{"compound": "LiPaN2", "space_group": "R-3m", "method": "rev-vdW-DF2", "enthalpy of formation [eV per atom]": -1.5}
{"compound": "KNa5H5F", "space_group": "C2/m", "method": "HSE06", "theoretical minimum direct band gap [eV]": 5.02}
{"compound": "NaBiP2Se6", "space_group": "P2_1", "method": "r2SCAN+rVV10", "average volume per atom [Å³ per atom]": 25}
{"compound": "manganese pyroarsenate", "space_group": "C2/m", "method": "r2SCAN+rVV10", "magnetization M [μB/atom]": 0.0}
{"compound": "RbScS2", "space_group": "R-3m", "method": "r2SCAN", "ρ_calc [g/cm3]": 3.32, "decomposition energy ΔE_d (compound minus competing phases) [meV per atom]": -44, "cohesion energy [eV per atom]": 4.67}
{"compound": "ilmenite-type magnesium titanate", "method": "the Bethe-Salpeter equation (on r2SCAN's bands)", "lowest singlet exciton binding energy from the Bethe–Salpeter equation [eV]": 1.122, "energy separation from S_1 to the first bright excitonic state [meV]": 16, "offset above S_1 of the lowest singlet exciton that is not optically dark [meV]": 16, "total oscillator strength density of the lowest-lying bright exciton [per nm³]": 2.37, "first bright exciton's oscillator strength in its most strongly absorbed polarisation [per nm³]": 3.6, "energy of the lowest singlet exciton relative to the lowest triplet [meV]": 238.3}
{"compound": "Ac2GeCl2", "space_group": "P-3m1", "method": "r2SCAN+rVV10", "theoretical band gap E_g [eV]": 0.8}
{"compound": "InAsF6", "space_group": "R-3", "method": "G0W0 with spin-orbit coupling", "theoretical band gap E_g [eV]": 7.1}